Computed values

When Ba2BiI (barium bismuth iodide) in P4/mmm is calculated with PBEsol, the elastic Debye temperature is 142.7 K.
When C9H8ClNO3 in P-1 (under an applied pressure of 3 GPa) is calculated with HSE06+D3, the theoretical band gap is 3.98 eV.
When BaPd2S4 (barium palladium sulfide) in P21/m ((001) plane strained biaxially by +1.6%) is calculated with PBEsol, the hole mass (harmonic mean over directions) is 1.125 m_e, the energy relative to the unstrained cell is 2.300 meV/atom and the mean in-plane stress, positive in tension is 1.107 GPa.
When CoAu2CuIn2 in P3m1 is calculated with PBEsol, the net magnetic moment is 0.12 μB per atom.
When Ti4Co3IrP4 (titanium cobalt iridium phosphide) in P-43m (at the lattice parameters of Ti4Co3IrAs4) is calculated with HSE06 (remark: doubtful: two programs disagree under PBEsol), the extinction coefficient at 589 nm is 0.010.
When In3Se2S2 in C2/m is calculated with r2SCAN, the volume is 25.1 Å³ per atom.
We ran MACE-MPA-0 (machine-learned potential) on the Cu-Ag-In compound Cu3Ag6In2 in C2/m and found that its lowest optical phonon at the zone centre (negative if imaginary) is 40.08 cm⁻¹.
We ran SevenNet-l3i5 (machine-learned potential) on AgFe2SbTe4 in C2 (remark: doubtful: it relaxed to a cell whose proportions differ from the given one's by over 8%) and found that its energy relative to the I-42m order is -2.222 meV/atom.
We ran HSE06+D3(BJ) on C3I3N3 in R-3c and found that its volume is 21.4 Å³ per atom.
We ran r2SCAN on the Fe-Pd compound Fe3Pd4 in R3 and found that its formation energy is -0.09 eV per atom.
We ran SevenNet-l3i5 (machine-learned potential) on Ta2CoNiSi4 (tantalum cobalt nickel silicide) in Pm and found that its volume is 13.4 Å³ per atom.
When a 2D slab of W2S3Te is calculated with WC, the mean electron effective mass is 0.47 electron masses.
When CdHgTe2 (cadmium mercury telluride) in P4/mmm is calculated with LDA, the bulk modulus is 67 GPa.
We ran MS2 on B1 TlCl ((110) plane strained biaxially by +2%) and found that its energy relative to the unstrained cell is 2.169 meV/atom and its mean in-plane stress, positive in tension is 0.549 GPa.
We ran LDA on CsRbLa2O4 (cesium rubidium lanthanum oxide) in P-6m2 and found that its formation energy is -2.88 eV per atom.
We ran r2SCAN on Pt2Pd5 in C2/m (+1% biaxial strain in the (001) plane) and found that its volume is 15.1 Å³ per atom.
When SrCaHf2O6 (strontium calcium hafnium oxide) in Pmn21 is calculated with r2SCAN, the density is 7.354 g/cm³ and the lattice constant c is 5.660 Å.
We ran PBEsol on CuAgSe3 (copper silver selenide) in C2 and found that its volume is 20.8 Å³ per atom.
We ran rev-vdW-DF2 on AlPGeS in P3m1 and found that its volume is 22.0 Å³ per atom.
When Co5Cu4 in I4/mmm is calculated with rSCAN, the theoretical band gap is 0.00 eV.
We ran PBEsol on the Ti-Ir-Cu compound TiIr4Cu in F-43m and found that its density of states within about 0.2 eV of the Fermi level is 1.177 states/eV per atom, its shear modulus (Hill average) is 70.27 GPa, its Young's modulus (Hill average) is 193.4 GPa, its elastic constant C11 is 302.7 GPa, its elastic constant C12 is 239.8 GPa and its elastic constant C44 is 119.3 GPa.
We ran PBEsol on the Mn-Fe-Co compound MnFe5Co6 in Cmmm (remark: doubtful) and found that its density of states within about 0.4 eV of the Fermi level is 1.354 states/eV per atom, its spin polarisation near the Fermi level is -9.03 % and its largest spin moment on one atom is 2.261 μB.
We ran r2SCAN on Ta2Co3NiSi4 (tantalum cobalt nickel silicide) in C222 (at the lattice parameters of Hf2Co3NiSi4) and found that its mean distance to the nearest neighbour is 2.351 Å and its mean distance from the Ta site to its 16 nearest neighbours is 2.943 Å.
When the Pt-Pd-Cu compound Pt2Pd3Cu in P4/mmm (+0.8% axial strain in the [100] direction) is calculated with PBEsol, the volume is 14.2 Å³ per atom.